{"formula": "Cu7Co6ScO14", "sg": "R-3", "xc": "r2SCAN+U", "volume [Å³/atom]": 10.2}
{"formula": "(111)-oriented Lu3HfPt4Sn4 surface", "sg": "I-42m", "xc": "r2SCAN", "surface energy [J/m2]": 1.48}
{"formula": "K2HgGeTe4", "sg": "I-42m", "case": "(312) surface", "xc": "r2SCAN", "surface energy [J/m2]": 0.27}
{"formula": "FeRh15O24", "sg": "P1", "xc": "r2SCAN+U", "largest atomic moment [μB]": 3.88, "magnetisation [T]": 0.00, "lead of parallel spins over the best other order [meV per magnetic atom]": -3}
{"formula": "(211)-oriented beta-cristobalite-type GeO2 surface", "sg": "I-42d", "xc": "r2SCAN", "remark": "may be polar", "surface energy [J/m2]": 1.24}
{"formula": "Nb3Ag", "sg": "Pm-3n", "case": "(210) surface", "xc": "r2SCAN+rVV10", "work function [eV]": 4.20}
{"formula": "Pb2TiVO6", "sg": "P4mm", "xc": "r2SCAN+U", "magnetic moment [μB/atom]": 0.00}
{"formula": "(111)-oriented MnFe8Rh3 surface", "sg": "Pmmm", "xc": "r2SCAN", "surface energy [J/m2]": 2.40}